Calculated properties

Compound; Symmetry; Theory; Remark; ΔH_mix relative to Na2CdTiO4 (I-4) and Li2CdTiO4 (I-4) [meV/atom]
tetragonal NaLiCdTiO4; No. 82; r2SCAN; doubtful: the cell and its end members may not have kept one structure; -3.244